scheelite-type LuVO4, +3% [100]/[001] shear strain by PBEsol → static dielectric constant 17.0
MgY2O4 (space group Imma, orthorhombic) by PBEsol → bulk modulus 132 GPa
W3MoS7O (space group Pm, monoclinic) by HSE06+D3(BJ) (remark: doubtful) → mean electron effective mass 0.53 m_e
BaInGa3 (space group I-4m2, tetragonal), +3% (001) biaxial strain by HSE06 → calculated band gap 0.00 eV
MgSiO3 post-perovskite (space group Cmcm), +2% uniaxial strain along [010], other dimensions held by r2SCAN → mean distance to the nearest neighbour 1.851 Å, shortest distance from Mg to its first shell of neighbours 2.040 Å, longest distance from Mg to its first shell of neighbours 2.292 Å
Cd2TiSe2S2 (space group Fmm2, orthorhombic), cell parameters taken from Cd2SnSe2S2 by TASK → calculated smallest direct gap 2.176 eV
BaSrCuGe (space group R3m, rhombohedral) by PBEsol (remark: without LO-TO splitting) → highest zone-center phonon frequency 182 cm-1
ordered Cd0.5Hg0.5S (space group C2, monoclinic) by r²SCAN+D3(BJ) → highest zone-centre vibration of the computed cell 332.1 cm⁻¹
In2Ge2O7 (space group C2/m, monoclinic), pressure: 12 GPa by HLE16 → calculated smallest direct gap 3.594 eV; vs expt.: In2Ge2O7 (C2/m) at ambient pressure: band gap = 4.43 eV
Sn3CSi2 (space group Imm2, orthorhombic) by PET-OMAD-S (machine-learned potential) → volume 23.3 Å³/atom
KICl (space group P1, triclinic) by PBEsol+D3 → calculated band gap 1.84 eV
SnHfSi2O8 (space group C2/m) by r2SCAN → calculated smallest direct gap 3.649 eV
Y2ScZn (space group P4mm) by HSE06 → lowest optical phonon at the zone centre (negative if imaginary) 97.88 cm⁻¹
LiBS2 (space group I-42d, tetragonal) by r²SCANh → volume 14.7 Å³/atom
AgSnI3 (space group P1) by PBEsol → density 5.640 g/cm³, mean distance from the I site to its first shell of neighbours 3.065 Å
CuAgTe4O10 (space group P-1) by rVV10 → volume 15.1 Å³/atom